| Compound | Space group | Theory | B$_0$ [GPa] |
|---|---|---|---|
| Bi$_2$LaRb$_3$S$_6$ | #12 | r2SCAN+rVV10 | 44 |
| monoclinic CoSb2 | P21/c | r²SCAN | 107 |
| LaRh$_4$Y$_3$ | #166 | r²SCAN | 108 |
| Sc5Ni2Te | I4/mcm | r²SCAN | 80 |